First-principles data

At the r2SCAN+rVV10 level, the band of the antisymmetric C-H stretch of CH3 bonded to Si (6 modes per cell) at the reacting site after the step Si-H* + SiMe3Cl → Si-SiMe3* + HCl on H-terminated Si(100)-(2×1) (one H per dimer atom) (1.2 nm² cell) (remark: not checked against measurements; this method's intensities are noisy on Si and Ge, and weak ones by twofold or more; the product may have lower forms) shows an infrared intensity (per cell, field normal to the surface) of 13 km/mol. According to GGA-PBEsol, the band of the bend of CH bonded to two C (the 5th highest in wavenumber of 7 such; one mode per cell) at the reacting site after the step O-H* + SiPh(OMe)3 → O-SiPh(OMe)2* + MeOH on α-cristobalite SiO2(101) with 4.9 single silanols per nm² (1.6 nm² cell) (remark: not checked against measurements; the product may have lower forms; rough, from few k-points) has an infrared intensity (per cell, summed over both in-plane directions) of 0.2 km/mol. At the GGA-PBEsol level, the band of the C-C stretch of CH3 bonded to C (mixed with the rock of CH3 bonded to C; one mode per cell) at the reacting site after the step N-H* + Hf(NEtMe)4 → N-Hf(NEtMe)3* + HNEtMe on β-Si3N4(0001) with 6.0 NH2 and 6.0 NH per nm² (1.5 nm² cell) (remark: not checked against measurements; the product may have lower forms) shows an infrared intensity (per cell, field normal to the surface) of 0.4 km/mol. According to rev-vdW-DF2, the band of the Mo-Cl stretch of Cl bonded to Mo (mixed with the skeletal bend at Hf bonded to seven O; 2 modes per cell) at the reacting site after the step O-H* + MoO2Cl2 → O-MoO2Cl* + HCl on hydroxylated m-HfO2(-111) with 2.3 terminal and 2.3 bridging OH groups per nm² (1.3 nm² cell) (remark: not checked against measurements; the product may have lower forms; less sure, as it couples to atoms that were held) has an infrared intensity (per cell, field normal to the surface) of 120 km/mol. According to rev-vdW-DF2, the band of the antisymmetric Si-N stretch of NH bonded to two Si (mixed with the Si-O stretch of OH bonded to Si; 2 modes per cell) on a-Si2N2O with 1.7 NH2, 3.4 OH and 3.4 NH surface sites per nm² (1.2 nm² cell) (remark: not checked against measurements; one small patch, and a learned potential made the glass) has an infrared intensity (per cell, field normal to the surface) of 66 km/mol. At the GGA-PBEsol level, the band of the in-plane vibration of H bonded to three Mo (mixed with the up-and-down vibration of H bonded to three Mo; 2 modes per cell) at the reacting site after the step EtSH → SEt* + H* (EtSH dissociates at a bond to H) on clean Mo(110) surface (1.1 nm² cell) (remark: not checked against measurements; the product may have lower forms) shows an infrared intensity (per cell, field normal to the surface) of 0.2 km/mol. At the r2SCAN+rVV10 level, the band of the bend of CH bonded to two C (the 6th highest in wavenumber of 7 such; one mode per cell) at the reacting site after the step O-H* + Hf(MeCp)2Me(OMe) → O-Hf(MeCp)2(OMe)* + CH4 on OH-terminated α-Al2O3(0001) with 15.3 bridging OH nm⁻² (1.4 nm² cell) (remark: not checked against measurements; the product may have lower forms) shows an infrared intensity (per cell, field normal to the surface) of 0.1 km/mol. According to r2SCAN+rVV10, the band of the antisymmetric deformation of CH3 bonded to Ru and Si (mixed with the antisymmetric deformation of CH3 bonded to Si; the higher in wavenumber of 2 such; 2 modes per cell) at the reacting site before the step Cl* + SiMe3* → SiMe3Cl (earlier: SiMe3Cl dissociates at its bond to Cl) on bare Ru(0001) (1.0 nm² cell) (remark: not checked against measurements) has an infrared intensity (per cell, field normal to the surface) of 0.2 km/mol. According to r2SCAN+rVV10, the band of the bend of OH bonded to Ta (the 2nd highest in wavenumber of 3 such; 2 modes per cell) on a-Ta2O5 with 4.7 surface OH sites per nm² (1.3 nm² cell) (remark: not checked against measurements; one small patch, and a learned potential made the glass) has an infrared intensity (per cell, field normal to the surface) of 98 km/mol. At the GGA-PBEsol level, the band of the Si-O stretch of O bonded to Si and two Zr (mixed with the skeletal bend at Si bonded to three C and O; one mode per cell) at the reacting site after the step O-H* + SiMe3(NMe2) → O-SiMe3* + HNMe2 on hydroxylated monoclinic ZrO2(-111), with 4.5 bridging OH per nm² (1.3 nm² cell) (remark: not checked against measurements; the product may have lower forms; rough, from few k-points) shows an infrared intensity (per cell, summed over both in-plane directions) of 1.7 km/mol. According to rev-vdW-DF2, the band of the umbrella of CH3 bonded to N (3 modes per cell) at the reacting site after the step O-H* + Hf(NEtMe)4 → O-Hf(NEtMe)3* + HNEtMe on Ge(100)-(2×1) surface made up of H–Ge–Ge–OH dimers with all OH groups on one side of the row (1.3 nm² cell) (remark: not checked against measurements; the product may have lower forms) has an infrared intensity (per cell, field normal to the surface) of 0.2 km/mol. At the r2SCAN+rVV10 level, the band of the bend of OH bonded to Ga (the lower in wavenumber of 2 such; one mode per cell) on a-InGaZnO4 with 6.9 surface OH sites per nm² (1.2 nm² cell) (remark: not checked against measurements; one small patch, and a learned potential made the glass) shows an infrared intensity (per cell, field normal to the surface) of 33 km/mol.